First-principles data

When Ga2YN3 (Cm) is calculated with PET-MAD-S 1.6 (machine-learned potential), the formation enthalpy is -0.88 eV/atom. We ran DFT-PBE on TiZrSn2O6 (R3m) (remark: doubtful: it includes the strain energy of another functional's geometry) and found that its formation enthalpy is -2.36 eV/atom. We ran SCAN on YSc2N3 (Immm) (remark: doubtful: it includes the strain energy of another functional's geometry) and found that its formation enthalpy is -2.11 eV/atom. We ran WC on LiNa5S6 (Amm2) and found that its formation enthalpy is -0.98 eV/atom. When Ni5Cu3Al4 (P3m1) is calculated with DFT-PBE (remark: doubtful: it includes the strain energy of another functional's geometry), the formation enthalpy is -0.38 eV/atom. When cubic titanium(IV) oxide (Fm-3m) is calculated with DFT (LDA), the formation enthalpy is -3.22 eV/atom. In experiments on TiO2 (rutile, P42/mnm), the formation enthalpy is -945 kJ/mol (298.15 K). When Si7C9 (Pmm2) is calculated with rVV10, the formation enthalpy is 0.73 eV/atom. We ran TPSS on Zr2SiGe (Pmn21) (remark: doubtful: it includes the strain energy of another functional's geometry) and found that its formation enthalpy is -0.94 eV/atom. When Mn2SSe (P4mm) is calculated with PET-OMat-S (machine-learned potential) (remark: doubtful: it includes the strain energy of another functional's geometry), the formation enthalpy is -0.45 eV/atom. When SnMg2SiO6 (R3) is calculated with DFT-PBE, the formation enthalpy is -2.34 eV/atom. When Ru2Co2Cu3Al7 (P4mm) is calculated with PET-OMat-S (machine-learned potential), the formation enthalpy is -0.45 eV/atom. We ran optB88-vdW on rock-salt lead sulphide and found that its formation enthalpy is -0.80 eV/atom. When it is measured, the formation enthalpy is -100 kJ/mol (298 K). When W5TaN6 (C2/m) is calculated with DFT-r2SCAN (remark: doubtful: it includes the strain energy of another functional's geometry), the formation enthalpy is -0.38 eV/atom. We ran SevenNet-0 (machine-learned potential) on SnTiCaPbO6 (I-4) and found that its formation enthalpy is -2.28 eV/atom. We ran TPSS on Pt6SiGe2 (P-6) (remark: doubtful: it includes the strain energy of another functional's geometry) and found that its formation enthalpy is -0.45 eV/atom. When RhFe3 (Fm-3m) is calculated with r2SCAN+rVV10 (remark: doubtful: it includes the strain energy of another functional's geometry), the formation enthalpy is -0.13 eV/atom.